Simulation summary

Ba2SrRe2O9 (space group No. 166) was studied in DFT (r2SCAN), where its net spin moment equals 0.0 μB/atom.